Formula  Symmetry  Case  Method  Remark  Result
Rb4Au2O  P-1  K substituting for Rb (16-fold site), 1 in 20  DFT (r2SCAN)  -  calculated max. energy gap near E_F 0.809 eV; calculated HOMO-LUMO energy gap ΔE_HL 0.809 eV
monoclinic Au5Ag2  C2/c  (001) surface, thickness t = 7.5 Å  DFT (PBEsol)  -  density of states within about 0.2 eV of the Fermi energy 0.309 states/eV per atom
monoclinic Ga4Al2P3As3  Pm  neutral Ga_{As} defect (site 2 of 3), supercell size: 24 atoms, reference: pure elements  SCAN  doubtful: it includes the strain energy of another functional's geometry  E_form 1.92 eV
orthorhombic Ba2SiO4  Pnma  Ga_{Si} defect, 1-in-4 replacement  DFT (r2SCAN)  -  cell parameter a 7.570 angstrom; cell length b 5.773 angstrom; cell parameter along the c axis 10.40 angstrom; mean dopant–neighbour distance over the 4 closest atoms 1.833 angstrom; relative change in volume per atom 1.562 %